Computed values

Formula & Space group & Functional & Remark & Result & expt. \\
\hline
GaAl$_3$As$_4$ & P$\bar{4}$3m & r2SCAN & - & electronic permittivity 8.95; ionic permittivity 2.02; refractive index 2.99; birefringence 0.000; reflectance below the gap 0.249; electronic polarisability 31.7 Å³ per formula unit & Al0.75Ga0.25As (alloy, F-43m): refractive index = 3.027 (film, at 1550 nm, m-line grating coupling) \\
BiCu2AlSe4 & I-42m & HSE06 with spin–orbit coupling & - & undoped Seebeck coefficient with scattering by density of states (300 K) -2 μV/K; undoped Seebeck coefficient with scattering by density of states (600 K) -95 μV/K; undoped Seebeck coefficient with scattering by density of states (900 K) -97 μV/K & - \\
strontium borohydride & Pbcn & r2SCAN & - & nearest neighbours (B–H) 1.22 Å; nearest neighbours (Sr–H) 2.50 Å & - \\
Zr$_2$FePdSb$_2$ & I$\bar{4}$2d & r2SCAN & - & mean on site force constant (Zr) 178 N/m; mean on site force constant (Fe) 167 N/m; mean on site force constant (Pd) 161 N/m; mean on site force constant (Sb) 177 N/m & - \\
Sm$_3$WO$_6$(BO$_3$) & P6$_3$ & r2SCAN & signs depend on the cell's orientation & piezoelectric stress coefficient (e14) -0.19 C/m²; piezoelectric stress coefficient (e15) 0.54 C/m²; piezoelectric stress coefficient (e31) 0.40 C/m²; piezoelectric stress coefficient (e33) 0.52 C/m² & - \\
SrCa$_2$MoO$_6$ & P2$_1$/c & r2SCAN & has imaginary modes; without LO-TO splitting & highest zone-center phonon 772 cm⁻¹ & - \\
zinc selenate & Cmcm & r2SCAN & - & volume 12 Å³ per atom & - \\
Ag2Ga2SeS3 & C2 & r2SCAN & - & mean phonon frequency (Ag) 70 cm-1; mean phonon frequency (Ga) 178 cm-1; mean phonon frequency (Se) 156 cm-1; mean phonon frequency (S) 261 cm-1 & - \\